1. Ga₂Zn₂LaSr (P3̄m1, no. 164): hybrid DFT (HSE06) (remark: doubtful: it includes the strain energy of another functional's geometry) E_f -0.52 eV/atom
2. Sn₃CdPb₂S₆ (C2/m, no. 12): SevenNet-l3i5 (machine-learned potential) E_f -0.47 eV/atom
3. ordered Cd₀.₈Zn₀.₂S₀.₂Te₀.₈ (R3m, no. 160): hybrid DFT (HSE06) E_f -0.61 eV/atom
4. Ba₄TeO₃ (Pm3̄m, no. 221): OFR2 E_f -1.94 eV/atom
5. ZnGeSb (P3̄m1, no. 164): hybrid DFT (HSE06) E_f 0.06 eV/atom
6. RuMn₂Si (Pmmm, no. 47): DFT (PBEsol) (remark: doubtful) E_f -0.35 eV/atom
7. Sc₂CS (R3̄m, no. 166): r2SCAN-L E_f -1.54 eV/atom
8. Zn₂PdY₃ (P3̄m1, no. 164): SOGGA E_f -0.50 eV/atom
9. Zn₂Sb₂O₇ (C2/m, no. 12): PBEsol+D3(BJ) (remark: doubtful: it includes the strain energy of another functional's geometry) E_f -1.35 eV/atom
10. CuIrHfSc (F4̄3m, no. 216): DFT (PBEsol) E_f -0.62 eV/atom
11. ordered CuSn₀.₅Si₀.₅As₂ (I4̄2m, no. 121): hybrid DFT (HSE06) E_f -0.03 eV/atom
12. AlZr₃C₂N₂ (P3m1, no. 156): DFT (r2SCAN) E_f -1.06 eV/atom